{"compound": "NaBaP", "space_group": "#189", "method": "r²SCAN+rVV10 and r²SCAN", "most intense Raman peak [cm⁻¹]": 188, "percent of the area under the Raman spectrum due to the strongest band": 23, "Raman efficiency of the strongest peak [×10⁻⁹ per cm per sr]": 700, "combined scattering efficiency of all Raman-active modes [×10⁻⁹ per cm per sr]": 3100, "⟨ε∞⟩": 7.31}
{"compound": "MgSe2O5", "space_group": "#60", "method": "DFT (r2SCAN)", "most intense Raman peak [cm⁻¹]": 861, "percent of the area under the Raman spectrum due to the strongest band": 21, "Raman efficiency of the strongest peak [×10⁻⁹ per cm per sr]": 420, "combined scattering efficiency of all Raman-active modes [×10⁻⁹ per cm per sr]": 2000, "⟨ε∞⟩": 3.47}
{"compound": "KB5O6(OH)4·2H2O", "space_group": "Aea2", "method": "r²SCAN+rVV10 and r²SCAN", "most intense Raman peak [cm⁻¹]": 2995, "percent of the area under the Raman spectrum due to the strongest band": 20, "Raman efficiency of the strongest peak [×10⁻⁹ per cm per sr]": 36, "combined scattering efficiency of all Raman-active modes [×10⁻⁹ per cm per sr]": 180, "⟨ε∞⟩": 2.15}
{"compound": "TlTbP2Se6", "space_group": "#4", "method": "r²SCAN+rVV10 and r²SCAN", "most intense Raman peak [cm⁻¹]": 222, "percent of the area under the Raman spectrum due to the strongest band": 36, "Raman efficiency of the strongest peak [×10⁻⁹ per cm per sr]": 6200, "combined scattering efficiency of all Raman-active modes [×10⁻⁹ per cm per sr]": 17000, "⟨ε∞⟩": 7.51}
{"compound": "Li3NbO4", "space_group": "#31", "method": "DFT (r2SCAN)", "most intense Raman peak [cm⁻¹]": 817, "percent of the area under the Raman spectrum due to the strongest band": 47, "Raman efficiency of the strongest peak [×10⁻⁹ per cm per sr]": 130, "combined scattering efficiency of all Raman-active modes [×10⁻⁹ per cm per sr]": 270, "⟨ε∞⟩": 3.07}
{"compound": "BaAsF5", "space_group": "#57", "method": "DFT (r2SCAN)", "most intense Raman peak [cm⁻¹]": 571, "percent of the area under the Raman spectrum due to the strongest band": 24, "Raman efficiency of the strongest peak [×10⁻⁹ per cm per sr]": 37, "combined scattering efficiency of all Raman-active modes [×10⁻⁹ per cm per sr]": 150, "⟨ε∞⟩": 2.39}
{"compound": "W2MoSe6", "space_group": "#156", "method": "r²SCAN+rVV10 and r²SCAN", "most intense Raman peak [cm⁻¹]": 254, "percent of the area under the Raman spectrum due to the strongest band": 52, "Raman efficiency of the strongest peak [×10⁻⁹ per cm per sr]": 1700, "combined scattering efficiency of all Raman-active modes [×10⁻⁹ per cm per sr]": 3200, "⟨ε∞⟩": 11.51}
{"compound": "Ca4Hf4O11", "space_group": "#6", "method": "DFT (r2SCAN)", "most intense Raman peak [cm⁻¹]": 375, "percent of the area under the Raman spectrum due to the strongest band": 13, "Raman efficiency of the strongest peak [×10⁻⁹ per cm per sr]": 580, "combined scattering efficiency of all Raman-active modes [×10⁻⁹ per cm per sr]": 4500, "⟨ε∞⟩": 5.19}
{"compound": "ordered Ba0.25Sr0.75ZrO3", "space_group": "#6", "method": "DFT (r2SCAN)", "most intense Raman peak [cm⁻¹]": 132, "percent of the area under the Raman spectrum due to the strongest band": 12, "Raman efficiency of the strongest peak [×10⁻⁹ per cm per sr]": 23, "combined scattering efficiency of all Raman-active modes [×10⁻⁹ per cm per sr]": 190, "⟨ε∞⟩": 4.31}
{"compound": "Ca3AlN3", "space_group": "P21/c", "method": "DFT (r2SCAN)", "most intense Raman peak [cm⁻¹]": 85, "percent of the area under the Raman spectrum due to the strongest band": 16, "Raman efficiency of the strongest peak [×10⁻⁹ per cm per sr]": 100, "combined scattering efficiency of all Raman-active modes [×10⁻⁹ per cm per sr]": 670, "⟨ε∞⟩": 5.27}
{"compound": "Li8SiO6", "space_group": "#185", "method": "DFT (r2SCAN)", "most intense Raman peak [cm⁻¹]": 809, "percent of the area under the Raman spectrum due to the strongest band": 36, "Raman efficiency of the strongest peak [×10⁻⁹ per cm per sr]": 23, "combined scattering efficiency of all Raman-active modes [×10⁻⁹ per cm per sr]": 64, "⟨ε∞⟩": 2.62}
{"compound": "Er3CuSiS7", "space_group": "P63", "method": "DFT (r2SCAN)", "most intense Raman peak [cm⁻¹]": 403, "percent of the area under the Raman spectrum due to the strongest band": 34, "Raman efficiency of the strongest peak [×10⁻⁹ per cm per sr]": 500, "combined scattering efficiency of all Raman-active modes [×10⁻⁹ per cm per sr]": 1500, "⟨ε∞⟩": 6.89}
{"compound": "melilite-type Pr2Be2GeO7", "method": "DFT (r2SCAN)", "most intense Raman peak [cm⁻¹]": 813, "percent of the area under the Raman spectrum due to the strongest band": 31, "Raman efficiency of the strongest peak [×10⁻⁹ per cm per sr]": 66, "combined scattering efficiency of all Raman-active modes [×10⁻⁹ per cm per sr]": 210, "⟨ε∞⟩": 3.63}
{"compound": "Mg3Ga2Se6", "space_group": "#146", "method": "r²SCAN+rVV10 and r²SCAN", "most intense Raman peak [cm⁻¹]": 111, "percent of the area under the Raman spectrum due to the strongest band": 51, "Raman efficiency of the strongest peak [×10⁻⁹ per cm per sr]": 930, "combined scattering efficiency of all Raman-active modes [×10⁻⁹ per cm per sr]": 1800, "⟨ε∞⟩": 5.23}
{"compound": "Ag2BeGeS4", "space_group": "#82", "method": "DFT (r2SCAN)", "most intense Raman peak [cm⁻¹]": 362, "percent of the area under the Raman spectrum due to the strongest band": 49, "Raman efficiency of the strongest peak [×10⁻⁹ per cm per sr]": 4400, "combined scattering efficiency of all Raman-active modes [×10⁻⁹ per cm per sr]": 8900, "⟨ε∞⟩": 6.46}
{"compound": "Au3TaTe4", "space_group": "#215", "method": "r²SCAN+rVV10 and r²SCAN", "most intense Raman peak [cm⁻¹]": 160, "percent of the area under the Raman spectrum due to the strongest band": 51, "Raman efficiency of the strongest peak [×10⁻⁹ per cm per sr]": 8700, "combined scattering efficiency of all Raman-active modes [×10⁻⁹ per cm per sr]": 17000, "⟨ε∞⟩": 9.64}
{"compound": "K2LiVO4", "space_group": "#12", "method": "DFT (r2SCAN)", "most intense Raman peak [cm⁻¹]": 882, "percent of the area under the Raman spectrum due to the strongest band": 21, "Raman efficiency of the strongest peak [×10⁻⁹ per cm per sr]": 64, "combined scattering efficiency of all Raman-active modes [×10⁻⁹ per cm per sr]": 310, "⟨ε∞⟩": 2.78}
{"compound": "MgZnS2", "space_group": "Pmc21", "method": "DFT (r2SCAN)", "most intense Raman peak [cm⁻¹]": 68, "percent of the area under the Raman spectrum due to the strongest band": 25, "Raman efficiency of the strongest peak [×10⁻⁹ per cm per sr]": 15, "combined scattering efficiency of all Raman-active modes [×10⁻⁹ per cm per sr]": 59, "⟨ε∞⟩": 4.50}
{"compound": "clinopyroxene ZnSiO3", "space_group": "C2/c", "method": "DFT (r2SCAN)", "most intense Raman peak [cm⁻¹]": 306, "percent of the area under the Raman spectrum due to the strongest band": 19, "Raman efficiency of the strongest peak [×10⁻⁹ per cm per sr]": 23, "combined scattering efficiency of all Raman-active modes [×10⁻⁹ per cm per sr]": 120, "⟨ε∞⟩": 3.05}
{"compound": "WSeS", "space_group": "#164", "method": "r²SCAN+rVV10 and r²SCAN", "most intense Raman peak [cm⁻¹]": 286, "percent of the area under the Raman spectrum due to the strongest band": 48, "Raman efficiency of the strongest peak [×10⁻⁹ per cm per sr]": 1900, "combined scattering efficiency of all Raman-active modes [×10⁻⁹ per cm per sr]": 3900, "⟨ε∞⟩": 11.23}
{"compound": "SrPt5", "space_group": "#191", "method": "DFT (r2SCAN)", "most intense Raman peak [cm⁻¹]": 100}
{"compound": "half-Heusler VRuSb", "space_group": "#216", "method": "DFT (r2SCAN)", "most intense Raman peak [cm⁻¹]": 195, "percent of the area under the Raman spectrum due to the strongest band": 94, "Raman efficiency of the strongest peak [×10⁻⁹ per cm per sr]": 12000, "combined scattering efficiency of all Raman-active modes [×10⁻⁹ per cm per sr]": 12000, "⟨ε∞⟩": 26.71}
{"compound": "LaY7O12", "space_group": "#15", "method": "DFT (r2SCAN)", "most intense Raman peak [cm⁻¹]": 360, "percent of the area under the Raman spectrum due to the strongest band": 20, "Raman efficiency of the strongest peak [×10⁻⁹ per cm per sr]": 48, "combined scattering efficiency of all Raman-active modes [×10⁻⁹ per cm per sr]": 240, "⟨ε∞⟩": 3.79}
{"compound": "YHSe", "space_group": "#187", "method": "DFT (r2SCAN)", "most intense Raman peak [cm⁻¹]": 183, "percent of the area under the Raman spectrum due to the strongest band": 97, "Raman efficiency of the strongest peak [×10⁻⁹ per cm per sr]": 150, "combined scattering efficiency of all Raman-active modes [×10⁻⁹ per cm per sr]": 160, "⟨ε∞⟩": 7.81}
{"compound": "Ba5Ga6O14", "space_group": "#36", "method": "DFT (r2SCAN)", "most intense Raman peak [cm⁻¹]": 259, "percent of the area under the Raman spectrum due to the strongest band": 5, "Raman efficiency of the strongest peak [×10⁻⁹ per cm per sr]": 15, "combined scattering efficiency of all Raman-active modes [×10⁻⁹ per cm per sr]": 270, "⟨ε∞⟩": 3.42}
{"compound": "ordered Mg0.5Cd0.5Te0.75Se0.25", "space_group": "#5", "method": "r²SCAN+rVV10 and r²SCAN", "most intense Raman peak [cm⁻¹]": 58, "percent of the area under the Raman spectrum due to the strongest band": 41, "Raman efficiency of the strongest peak [×10⁻⁹ per cm per sr]": 340, "combined scattering efficiency of all Raman-active modes [×10⁻⁹ per cm per sr]": 840, "⟨ε∞⟩": 5.85}
{"compound": "BaAg2HfS4", "space_group": "#23", "method": "r²SCAN+rVV10 and r²SCAN", "most intense Raman peak [cm⁻¹]": 366, "percent of the area under the Raman spectrum due to the strongest band": 30, "Raman efficiency of the strongest peak [×10⁻⁹ per cm per sr]": 1700, "combined scattering efficiency of all Raman-active modes [×10⁻⁹ per cm per sr]": 5800, "⟨ε∞⟩": 6.13}
{"compound": "Ba2ZrTiO6", "space_group": "Fm-3m", "method": "DFT (r2SCAN)", "most intense Raman peak [cm⁻¹]": 779, "percent of the area under the Raman spectrum due to the strongest band": 39, "Raman efficiency of the strongest peak [×10⁻⁹ per cm per sr]": 13, "combined scattering efficiency of all Raman-active modes [×10⁻⁹ per cm per sr]": 32, "⟨ε∞⟩": 5.13}
{"compound": "Ba2MoO3F4", "space_group": "Cc", "method": "DFT (r2SCAN)", "most intense Raman peak [cm⁻¹]": 928, "percent of the area under the Raman spectrum due to the strongest band": 16, "Raman efficiency of the strongest peak [×10⁻⁹ per cm per sr]": 190, "combined scattering efficiency of all Raman-active modes [×10⁻⁹ per cm per sr]": 1200, "⟨ε∞⟩": 3.10}
{"compound": "Sr9Cu2Zn4O14", "space_group": "C2/m", "method": "DFT (r2SCAN)", "most intense Raman peak [cm⁻¹]": 588, "percent of the area under the Raman spectrum due to the strongest band": 13, "Raman efficiency of the strongest peak [×10⁻⁹ per cm per sr]": 24, "combined scattering efficiency of all Raman-active modes [×10⁻⁹ per cm per sr]": 180, "⟨ε∞⟩": 3.92}
{"compound": "Ga4AsP3", "space_group": "P-43m", "method": "DFT (r2SCAN)", "most intense Raman peak [cm⁻¹]": 353, "percent of the area under the Raman spectrum due to the strongest band": 52, "Raman efficiency of the strongest peak [×10⁻⁹ per cm per sr]": 600, "combined scattering efficiency of all Raman-active modes [×10⁻⁹ per cm per sr]": 1200, "⟨ε∞⟩": 9.82}
{"compound": "Zr2(AsO4)2(SO4)", "space_group": "#9", "method": "DFT (r2SCAN)", "most intense Raman peak [cm⁻¹]": 841, "percent of the area under the Raman spectrum due to the strongest band": 6, "Raman efficiency of the strongest peak [×10⁻⁹ per cm per sr]": 28, "combined scattering efficiency of all Raman-active modes [×10⁻⁹ per cm per sr]": 440, "⟨ε∞⟩": 2.86}